With RPBE//rev-vdW-DF2, we obtain for the elementary step *OH → *H + *O on the Al-terminated (110) surface of Al3Ti an intrinsic activation energy of the surface step, from the adsorbed reactant of 0.75 eV. With r2SCAN+rVV10//rev-vdW-DF2, we obtain for the reaction Ru(Me-amd)* → Ru(CH3NC(CH3)NCH2)* + H* on Ru/Si-terminated CsCl-type RuSi(110) (Me-amd: N,N'-dimethylacetamidinate) (remark: the same calculation in rev-vdW-DF2 missed its lab check) an intrinsic activation energy of the surface step, from the adsorbed reactant of 0.91 eV. Calculations on CH2C(C)C(C)CH2O* → CH2C(C)C(C)CH2* + O* on Ru(0001) with 11.8 × 10¹⁴ O atoms/cm² present beforehand (lateral cell area: 1.02 nm²) with rev-vdW-DF2 (remark: this method missed its lab check on clean surfaces' barriers) yield an intrinsic activation energy of the surface step, from the adsorbed reactant of 0.71 eV, an activation energy of the reverse reaction from the separately adsorbed products of 1.61 eV and a TS energy shift, covered minus clean surface, gas-referenced of 3.57 eV. Calculations on the reaction Ta(CH3NCH2)(N(CH3)2)4* → Ta(N(CH3)2)4* + CH3NCH2* on Si-terminated TaSi2(10-12) with r2SCAN+rVV10//rev-vdW-DF2 (remark: the same calculation in rev-vdW-DF2 missed its lab check; an earlier saddle may be higher) yield an intrinsic activation energy of the surface step, from the adsorbed reactant of 1.06 eV.